Ge<sub>2</sub>TeSe (R3m) / r²SCAN+rVV10 / net magnetic moment μ: 0.00 μB per atom